DFT results

DFT (LDA) predicts that layered hexagonal phase of AlN containing zinc at 8.33% and titanium at 8.33% of the cation sites, constrained to stay flat (εxx = εyy = 0% referred to the wurtzite phase's (0001) plane, one SQS realization, Al₄₀Zn₄Ti₄N₄₈) (remark: not checked against measurements) has an a of 3.119 angstrom and a c-axis lattice constant of 4.411 angstrom.